DFT results

WFeLiO$_{4}$Cl (space group P2$_{1}$/m) by r²SCAN+U -> m$_{e}$* 4.10 m_0
LiHCO$_{3}$ (lithium bicarbonate) (space group P$\bar{1}$) by r²SCAN+rVV10 -> m$_{e}$* 3.10 m_0